First-principles data

reaction MoHCp(CO)3(g) + 10 N2O(g) → Mo(s) + 5 CO2(g) + 3 CO(g) + 3 H2(g) + 10 N2(g); ωB97M-V with measured sublimation enthalpies (remark: this method missed its lab check); ΔHr at 298 K -29.50 eV
amorphous In-Ga-Zn oxide (In:Ga:Zn = 5:1:3), O atom (bonded to 2 In and 1 Zn; 3.80 Å from the defect) at an O vacancy holding two H (charge 0; as two H on metals; the missing O was bonded to 3 In and 1 Zn; nearest metals In at 1.9 Å, In at 2.5 Å, In at 2.5 Å, Zn at 2.6 Å and In at 3.6 Å); DFT-r2SCAN (remark: such values missed their lab check; a learned potential made the glass); C_Q(¹⁷O) 5.21 MHz; electric field gradient asymmetry parameter 0.61
fluorinated anatase TiO2(001), with 4.7 terminal F per nm², etch step HBr(g) → Br (on 1 Ti) + H (on 1 O) (HBr splitting its H-Br bond, starting over Ti and O), 1.28 nm² cell; HSE06-D3(BJ)//r2SCAN+rVV10 (remark: not checked against measurements); E_ads before reaction (negative = bound) -0.37 eV; E(product) − E(separated reactants) -0.75 eV
H/Si(001)-(2×1), H-covered everywhere but the reaction site, reaction Cl* + H* → HCl(g) (recombinative desorption; both atoms leave one Si atom) with both atoms from the first of two neighbouring top atoms that aren't dimerised (SiH-Cl and GeH-H), 2.36 nm² surface cell; r2SCAN+rVV10 (remark: this method missed its lab check on barriers); forward activation energy 2.68 eV; Ea,rev (from adsorbed products) 0.60 eV